gaseous GeMe3(SiMe3), name: trimethyl(trimethylsilyl)germane
functional: G0W0@ωB97X-D3(BJ)//ωB97X-D3(BJ)
remark: not checked against measurements
ionization energy of occupied level 10, counted from the highest, degenerate levels grouped: 21.9 eV
ionization energy of occupied level 11, counted from the highest, degenerate levels grouped: 22.7 eV